## interstitial Si near the interface of HfO2/SiO2 on Si(001), 1.3 Å into the amorphous HfO2 from interface 2, the first interface of SiO2 with HfO2, bonded to 1 Hf + 3 O at charge +2, bonded to 3 O + 1 Si at charge 0
r2SCAN meta-GGA results
remark: one site in one model; the glass itself may hold the carrier; includes a wider rearrangement of the stack; its depth differs with its charge; the same calculation in HSE06 missed its lab check
transition level above valence band of Si (+2/+1): 0.67 eV

## V_O–Cl complex near the Si(001)/Si4O5N2 interface, 0.3 Å into the amorphous Si4O5N2 from interface 1
TASK results
remark: one site in one model; the passivant doesn't stay bonded at the defect; its depth differs with its charge; the same calculation in HSE06 missed its lab check
transition level above valence band of Si (0/-1): 0.74 eV

## Fe at an interstitial site near the interface between (001)-oriented silicon and its SiO2 overlayer in model 2, 1.5 Å into the Si from interface 1, bonded to 4 O at charge +2, bonded to 6 Si at charge -2
r2SCAN meta-GGA results
remark: one site in one model; includes a wider rearrangement of the stack; the defect moves or rebonds away from this site; a charge may be bound only by the small cell
transition level above valence band of Si (+1/0): 0.23 eV

## an O vacancy with added S near the interface of HfO2 on Si(001), 0.3 Å into the amorphous HfO2 from interface 1, the upper (001) face of Si against HfO2
r2SCAN meta-GGA results
remark: one site in one model; one charge is only metastable; the same calculation in HSE06 missed its lab check
transition level above valence band of Si (+1/0): -0.12 eV

## V_N–2H complex near the Si3N4/Si(001) interface, 3.7 Å into the amorphous Si3N4 from interface 1
HSE06 hybrid DFT results
remark: one site in one model; the passivant doesn't stay bonded at the defect; the defect moves or rebonds away from this site; this method missed its lab check
transition level above valence band of Si (+1/-1): 0.83 eV

## interstitial O near the interface of Hf0.5Zr0.5O2/SiO2 on Si(001), 0.7 Å into the amorphous SiO2 from interface 2, the first interface of SiO2 with Hf0.5Zr0.5O2, bonded to 1 Hf + 2 Zr at charge 0, bonded to 1 Hf + 2 Si at charge -2
TASK results
remark: one site in one model; a metastable level in HSE06; the defect moves or rebonds away from this site; its depth differs with its charge; the same calculation in HSE06 missed its lab check
transition level above valence band of Si (0/-1): 0.00 eV

## H_i near the interfaces of the ZrO2/SiO2/Si(001) stack, 2.0 Å into the amorphous ZrO2 from interface 3, the second interface of SiO2 with ZrO2, bonded to 1 O at charge +1, bonded to 2 Zr at charge -1
HISS results
remark: one site in one model; not converged with the cell's size; its depth differs with its charge; the same calculation in HSE06 missed its lab check
transition level above valence band of Si (+1/-1): 0.65 eV

## interstitial H in the Al2O3/Si(001) interface region, 0.8 Å into the Si from interface 1, the upper (001) face of Si against Al2O3, bonded to 1 O at charge +1, bonded to 1 Si at charge -1
TASK results
remark: one site in one model; one charge is only metastable; its depth differs with its charge; the same calculation in HSE06 missed its lab check
transition level above valence band of Si (+1/0): 1.61 eV

## vacant Si site near the boundary between Si2N2O and a Si(001) substrate, 0.9 Å into the Si from interface 1, at a site bonded to 2 N + 2 Si
r2SCAN meta-GGA results
remark: one site in one model; one charge is only metastable; a nearby site is lower; a lower state of another sort isn't counted; includes a wider rearrangement of the stack; its rebonding leaves an atom further out short of a bond; not converged with the cell's size; the same calculation in HSE06 missed its lab check
transition level above valence band of Si (-2/-3): 1.38 eV